Calculated properties

amorphous indium-gallium oxide (1:5 In:Ga), O atom (bonded to 1 In and 2 Ga; 1.65 Å from the defect) at an O vacancy (charge +2; the missing O was bonded to 3 Ga; nearest metals Ga at 1.6 Å, Ga at 2.0 Å, Ga at 2.1 Å, In at 2.9 Å and Ga at 3.6 Å) / LAK on r²SCAN geometries (remark: such values missed their lab check; a learned potential made the glass) / electric quadrupole coupling constant C_Q of the O-17 nucleus: 5.23 MHz
Ru2Al3 [I4/mmm], Ta migration by the vacancy mechanism, starting from Ta on Ru's site and a vacancy of Ru, whose lowest pair has Ta moved to Al's site / RPBE on r²SCAN geometries (remark: not checked against measurements; an upper bound; activation energies built on it missed their lab check) / migration energy in the (001) plane: 3.10 eV / E_m (3D), upper bound: 8.46 eV / highest saddle-point energy for solute jumps, relative to the most stable solute–vacancy pair: 1.97 eV
Si (silicon), Se_{Si}–Zn_{Si} complex, charge +1, spin 1/2, about Cs symmetry, nucleus: Si with 4 Si at 2.35 to 2.37 Å, 2.35 Å from the atom with the most spin, mean of 2 alike / HSE06 (remark: probably depends on the cell's size; the isotropic part lacks core polarization) / weakest principal silicon-29 hyperfine coupling: 0.29 MHz / middle principal silicon-29 HFC value by magnitude: -0.62 MHz / ²⁹Si principal hyperfine coupling constant of largest magnitude: -16.0 MHz
Zn-doped (21-31) twin boundary in hcp Ru, occupying Ru lattice sites, 3.21 solutes per nm² / LAK + Landauer transport (remark: the same calculation in r2SCAN missed its lab check on pure metals' clean boundaries; may not be converged) / change in specific resistance relative to the clean grain boundary: 0.128 fΩ m² / resistance–area product (RA): 0.906 fΩ m² / mean probability of electron backscattering at the interface: 57.9 % / Landauer conductance per unit cross-sectional area: 0.6388 ×10¹⁵ S/m²
amorphous gallium-zinc oxide (1:5 Ga:Zn), Zn atom (bonded to 5 O; 2.78 Å from the defect) at interstitial H (charge +1; as a hydroxyl; nearest metals Zn at 2.4 Å, Zn at 2.5 Å, Zn at 2.5 Å, Zn at 2.6 Å and Zn at 2.8 Å) / LAK on r²SCAN geometries (remark: such values missed their lab check; a learned potential made the glass; includes a lasting rearrangement of the glass) / C_Q (e²qQ/h) of ⁶⁷Zn: 25.3 MHz
GaP (gallium(III) phosphide), As_{i}, N_defect = 1e20 cm^-3, charge state -1, free-carrier scattering omitted / r²SCAN + T-matrix and Boltzmann transport (remark: this method missed its lab check on dopants that give free carriers; the defect's scattering is probably a little low) / lattice thermal conductivity reduction at 300 K: 77 % / increase in thermal resistivity at 300 K: 33 m K/kW
SiO2 on Si0.75Ge0.25(001) with the in-plane lattice parameter of the Si0.75Ge0.25 fixed to that of Si, Si dangling bond (backed by two Si and one Ge, a centre of the Pb family) with added S near the interface, 0.9 Å from interface 1 on the Si0.75Ge0.25 side / HSE06 (remark: one site in one model; a lower structure may be missing; this method missed its lab check) / E(0/-1) − E_V, with E_V of Si0.75Ge0.25: 0.15 eV
α-cristobalite SiO2(101) surface with 4.9 single silanol groups/nm², reaction Ge-O-H* + InMe3 → Ge-O-InMe2* + CH4 (next cycle's ligand exchange; following O-H* + GeCl4 → O-GeCl3* + HCl and then O-GeCl3* + H2O → O-GeCl2(OH)* + HCl and then O-GeCl2(OH)* + H2O → O-GeCl(OH)2* + HCl and then O-GeCl(OH)2* + H2O → O-Ge(OH)3* + HCl; the grafted Ge is bonded to one O of the surface), periodic cell with a 1.63 nm² cross section / transition-state theory on HSE06-D3(BJ)//r²SCAN+rVV10 with a ωB97M-V cluster correction (remark: r2SCAN+rVV10 missed its lab check on barriers) / common logarithm of the rate coefficient in s⁻¹ for reaction from the adsorbed state at T = 300 °C: 6.2 / common logarithm of the rate coefficient in s⁻¹ for reaction from the adsorbed state at T = 400 °C: 7.1
hydroxylated (001) surface of monoclinic HfO2 with 7.6 bridging OH groups per nm², band of the antisymmetric Hf-O stretch of O bonded to three Hf (the 2nd highest in wavenumber of 3 such; one mode per cell) at the reacting site before the step O-H* + (O)2HfCl2* → (O)3HfCl* + HCl (earlier: HfCl4 binds at O-H and loses Cl as HCl, then the grafted group loses Cl as HCl to another O-H; one surface proton had also moved), lateral cell size 1.1 nm² / PBEsol (remark: not checked against measurements) / out-of-plane IR intensity per cell: 1.3 km/mol
TaN(100) (cubic, clean, distorted), C atom (bonded to 2 H, N and C; one of 4 alike) of intact adsorbed SiH2(NEt2)2, 0.65 nm⁻² coverage / PBEsol ΔSCF on r²SCAN+rVV10 geometries (remark: its lab check passed, but had no case like this; the thin slab distorts; the surface is metastable, as it has a lower form; the slab is probably too thin, so it may be 0.4 eV off; the hole is probably overscreened in this small cell) / C 1s core-level binding energy relative to E_F (calibrated against one experimental peak): 286.67 eV
interstitial P in amorphous Ta40W35Si25, relaxed from the largest voids, site-averaged / r²SCAN (remark: not checked against measurements; a learned potential made the glass; the glass settled further at some sites) / E_sol vs. bulk P: -0.62 eV
In0.5Ga0.5As(110) (clean surface), C atom (bonded to H and 2 C; one of 5 alike) of intact adsorbed aniline, 0.69 nm⁻² coverage / r²SCAN+rVV10 (remark: the alloy is an ordered stand-in) / bond length d(C-H): 1.09 angstrom / minimum C–C bond length: 1.39 angstrom / d_max(C–C): 1.40 angstrom / height above the topmost non-hydrogen atom of the adsorbate-free surface: 1.7 angstrom
gas-phase formation of WHBr4 and GeH3Br from WBr5 and GeH4 via ligand exchange / transition-state theory with Eckart tunneling on ωB97M-V//ωB97X-D3(BJ) (remark: not checked against measurements; strong spin-orbit coupling is left out) / log10 of the per-collision reaction probability at 100 °C in the high-pressure limit: -13.2 / log10 of the per-collision reaction probability at 200 °C in the high-pressure limit: -11.4 / log10 of the per-collision reaction probability at 300 °C in the high-pressure limit: -10.2 / log10 of the per-collision reaction probability at 400 °C in the high-pressure limit: -9.3
otherwise H-covered Ge(001) with a (2×1) reconstruction, reaction PH2* + H* → PH* + H2(g) (elimination from an adsorbed fragment; the group's H leaves with the other site's H) at the two atoms of one dimer (Ge-PH2 and Ge-H), 2.56 nm² slab cell / transition-state theory on r²SCAN+rVV10 (remark: not checked against measurements) / log10[k(300 °C)/s⁻¹]: -3.5 / log10[k(400 °C)/s⁻¹]: -0.9 / log10[k(500 °C)/s⁻¹]: 1.1
HfZrO4 (HZO) [Pc], F_{O}–Ti_{Hf} complex, polar orthorhombic phase, Hf and Zr in alternate (001) planes, charge 0, spin 1/2, on the O site with 2 Hf and 1 Zr at a mean 2.11 Å, about C1 symmetry, nucleus: F with 1 Ti at 2.15 Å, 1 Hf at 2.27 Å and 1 Zr at 2.29 Å, part of the defect, 2.15 Å from the atom with the most spin / HSE06 (remark: in a test radical the isotropic part was over 25% off the all-electron value) / isotropic ¹⁹F hyperfine coupling constant: -3.75 MHz / anisotropic ¹⁹F hyperfine constant b (A∥ = a + 2b): 10.7 MHz
otherwise clean AlN(10-10) surface, reaction H2O(g) + H* → OH* + H2(g) (exchange with a surface group; the molecule's H atom bonds to the surface group's H atom, and the rest of the molecule stays on the surface) at a surface Al atom, 1.23 nm² slab cell / RPBE//r²SCAN+rVV10 (remark: not checked against measurements) / reactant adsorption energy (negative if bound): -1.02 eV / energy of reaction between isolated reactants and isolated products: -0.93 eV / reaction energy to the adsorbed product state, referenced to the separated reactants, before desorption: -0.96 eV / desorption energy of the gas-phase product: 0.03 eV
gas-phase protolysis Pt(acac)2 + H2O2 → Pt(acac)(OOH) + Hacac, Hacac: acetylacetone (enol), acac: acetylacetonate / ωB97X-D3(BJ) / length of the newly formed Pt–O bond in the first product: 1.98 angstrom / Mayer bond order of the new Pt-O bond in the first product: 1.10 / Hirshfeld partial charge on the Pt atom of the first product: 0.30 e / r(H–O) for the bond formed in the second product: 1.01 angstrom / H-O Mayer BO (bond formed, product 2): 0.86
amorphous gallium-zinc oxide (5:1 Ga:Zn), Ga atom (bonded to 5 O; 1.99 Å from the defect) at an O vacancy with two H 2.7 and 4.2 Å away (charge +2; as one H on metal and a hydroxyl; the missing O was bonded to 3 Ga; the metals nearest to the vacant site are Ga at 2.0 Å, Ga at 2.1 Å, Ga at 2.4 Å, Ga at 2.8 Å and Ga at 3.4 Å) / LAK on r²SCAN geometries (remark: such values missed their lab check; a learned potential made the glass) / C_Q(⁷¹Ga): -10.9 MHz
additional F atom in a-Ta50Si20N30, before zero-point correction, for one supercell, atom in its lowest-energy position 2.14 Å, 2.17 Å and 2.20 Å from three nearby Ta atoms / RPBE on rescaled r²SCAN geometries (remark: not checked against measurements; the glass itself settled at a site, which makes this unsure; a most stable site has a host atom moved to another place, and a lower one may have been missed; a learned potential made the glass) / absorption energy per atom at the most stable site relative to F2 gas: -2.69 eV
zinc-blende boron arsenide, Li_{B} / HSE06 / ZPL (e⁻ capture at q = -1): 0.98 eV / relaxation energy E_rel (electron capture, initial charge -1): 0.18 eV / avg. phonon energy (e⁻ capture at q = -1): 65 meV / Huang–Rhys factor (lower bound) for electron capture in the -1 charge state: 2.8 / classical CC-diagram barrier to nonradiative electron trapping by a defect of charge -1: 0.87 eV / free-to-bound emission peak (radiative electron capture, initial q = -1): 0.80 eV
anatase titania [I4_1/amd], Mn_{Ti}, net spin moment: 2 μB for charge +1, 3 μB for charge 0 / DD-r²SCAN (remark: the same atoms are lower as another defect; the spin is unsure; may be a broken-symmetry spin state) / mass-weighted structural difference ΔQ = (Σ m_i ΔR_i²)^½ between charge states +1 and 0: 2.36 amu^½ Å / max. atomic displacement, +1/0: 0.24 angstrom
gaseous TaF4(NHtBu), name: (tert-butylamido)tetrafluorotantalum / binary-encounter-Bethe (BEB) theory on G0W0 levels//ωB97X-D3(BJ) (remark: not checked against measurements) / total electron-impact ionization cross section Q_ion(12 eV): 0.158 Å² / total electron-impact ionization cross section Q_ion(15 eV): 1.13 Å² / total electron-impact ionization cross section Q_ion(20 eV): 5.27 Å² / total electron-impact ionization cross section Q_ion(30 eV): 12.2 Å² / total electron-impact ionization cross section Q_ion(50 eV): 18.8 Å² / total electron-impact ionization cross section Q_ion(70 eV): 21.0 Å²
the gas-phase insertion Pt(CH3)3Cp + SiHCl → Pt(SiHClCH3)(CH3)2Cp / transition-state theory with Eckart tunneling on ωB97M-V//ωB97X-D3(BJ) (remark: this method missed its lab check on rates; may be far slower at low pressure; another path may be far faster) / log10 of the high-pressure-limit rate constant (cm³ molecule⁻¹ s⁻¹) at 100 °C: -20.1 / log10 of the high-pressure-limit rate constant (cm³ molecule⁻¹ s⁻¹) at 200 °C: -19.2 / log10 of the high-pressure-limit rate constant (cm³ molecule⁻¹ s⁻¹) at 300 °C: -18.6 / log10 of the high-pressure-limit rate constant (cm³ molecule⁻¹ s⁻¹) at 400 °C: -18.1
SiH2(CH3)2(ads) → SiH(CH3)2(ads) + H(ads) on the W(110) surface / rev-vdW-DF2 (remark: this method missed its lab check; it probably has a faster way to split) / activation energy from the adsorbed reactant: 0.04 eV / E_TS relative to the gas-phase reactant: -2.27 eV
tetragonal TaP (tantalum phosphide) [I4_1md], unsupported (001) film with a thickness of 1.14 nm, made, thickness: 8 atomic layers, termination: asymmetric (Ta on top), top-side adsorbate: ordered Cl at 9 atoms/nm², temperature: 300 K, transport axis: in-plane <100> with the higher conductance / PBEsol on rescaled r²SCAN geometries (remark: not checked against measurements; for the clean film: functionals differ widely on its moments) / ballistic conductance ratio G/G_clean (same crystallographic direction): 0.676
reaction RhF6* → RhF5* + F* on Si-terminated MnP-type RhSi(011) (axes b < a < c) precovered with 3.8 N(CH3)2 per nm², simulation cell of 1.58 nm² in the surface plane / optB88-vdW//rev-vdW-DF2 (remark: the same calculation in rev-vdW-DF2 missed its lab check on clean surfaces' barriers; the layer rearranges into a higher form than its reference, and a lower one may exist; the clean surface's value is doubtful) / transition-state energy relative to that on the clean surface, both referenced to the gas phase: -0.64 eV
the gas-phase abstraction Zn(C2H5)2 + O → Zn(CH3CH)(C2H5) + OH / ωB97M-V//ωB97X-D3(BJ) / Eckart transmission coefficient for the highest-energy transition state at 100 °C: 1 / Eckart transmission coefficient for the highest-energy transition state at 200 °C: 1 / Eckart transmission coefficient for the highest-energy transition state at 300 °C: 1 / Eckart transmission coefficient for the highest-energy transition state at 400 °C: 1
amorphous In-Ga oxide (In:Ga = 3:1), O atom (bonded to 4 In; 3.57 Å from the defect) at an O vacancy holding one H (charge +1; as H on metal; the missing O was bonded to 4 In; nearest metals In at 2.2 Å, In at 2.4 Å, In at 2.6 Å, In at 2.7 Å and Ga at 2.9 Å) / r²SCAN (remark: not checked against measurements; a learned potential made the glass; without the cell's charged background, about 0.2 eV higher per unit of positive charge; with the core hole its sign may differ) / initial-state O 1s core-level binding energy shift relative to the O average in the defect-free film: 0.27 eV / initial-state O 1s core-level binding energy shift relative to the same atom in the defect-free structure: 0.00 eV
BP (F-43m) with 6.25% of the B atoms replaced by C (2.7×10²¹ cm⁻³), neutral dopants in a periodic supercell, undoped r2SCAN lattice parameters, without SOC / r²SCAN (remark: not checked against measurements) / Fermi level referenced to the CBM in the charged, jellium-compensated undoped cell with as many conduction electrons: 0.469 eV
Mo(CH2CHCHCH2)3(ads) on CH2CHCHCH2-precovered Mo(110) with a CH2CHCHCH2 areal density of 1.7 × 10^14 cm⁻², simulation cell of 1.75 nm² in the surface plane / optB88-vdW//rev-vdW-DF2 (remark: the same calculation in rev-vdW-DF2 missed its lab check on clean surfaces; an adsorbed state may be short-lived) / ΔΔE_ads vs. clean surface (positive = weaker binding): 2.52 eV
bare (0001)-oriented cobalt surface, surface Co atom (bonded to 9 Co, and to O and C of the adsorbate; 0.1 Å above the adsorbate-free surface's top heavy atom) beside the adsorbed product of the step W(CO)5* → W(CO)4* + CO* (earlier: W(CO)6 dissociates at its bond to CO), 1.19 nm⁻² coverage / PBEsol ΔSCF on r²SCAN+rVV10 geometries (remark: its lab check passed, but had no case like this; the product may have lower forms; about the mean of a spin-split line) / Co 2p3/2 BE shift from the substrate signal: -0.17 eV
beta-Si3N4 [P63/m], Os on Si's site, charge +2, spin 1, about Cs symmetry, nucleus: Si with 4 N at 1.71 to 1.80 Å, 3.26 Å from the atom with the most spin, mean of 2 alike / DD-PBE0 on HSE06 geometries (remark: the ground state is unsure; the isotropic part lacks core polarization) / ²⁹Si isotropic hyperfine coupling constant: -5.13 MHz / anisotropic part b of the silicon-29 hyperfine interaction (where A∥ = a + 2b): -1.17 MHz